- trigonal ScNiAsO₆ (P312, trigonal), compare: mixture: LDA against the same mixture formation energy with respect to competing phases (LDA) -166 meV atom⁻¹
- tetragonal Sm₂Sb₃Te (P4mm, tetragonal): r2SCAN heat of formation -1.06 eV per atom
- NaLi2NbO4 (Pc): HSE06 heat of formation -2.40 eV per atom
- tetragonal NiCr₃ (P4/mmm, tetragonal): r2SCAN heat of formation 0.09 eV per atom
- cubic MnNbSb (F4̄3m, cubic): PBE maximum local magnetic moment 1.39 μ_B, net magnetization 0.21 T, unsigned degree of spin polarisation at E_F 100 %, ferromagnetic stabilization energy relative to the lowest competing magnetic order 86 meV per magnetic atom
- monoclinic LiBeSO₄F (P2₁/m, monoclinic): HSE06 heat of formation -2.17 eV per atom
- rhombohedral lead metatantalate (R3̄m, rhombohedral): r2SCAN heat of formation -2.77 eV per atom
- Zr5S9F2 (Cm): HSE06 theoretical direct band gap 2.02 eV
- CeBiSe2F2 (R-3m): r²SCAN+rVV10 calculated density 6.43 g/cm^3, decomposition energy (negative if stable) 54 meV atom⁻¹, cohesion energy 4.77 eV per atom
- tetragonal Ir₄FeTiSc₂B₂ (P4/mbm, tetragonal): r2SCAN heat of formation -0.91 eV per atom
- SrPd2As2 (I4/mmm): PBE incompressibility 80 GPa
- Mn4O3(OH)3Br2 (R3m): PBE heat of formation -1.22 eV per atom